{"compound": "Hg2Zn3Se5 (mercury zinc selenide)", "space_group": "Imm2", "method": "SCAN+rVV10", "remark": "doubtful: it includes the strain energy of another functional's geometry", "ΔEf [eV per atom]": -0.51}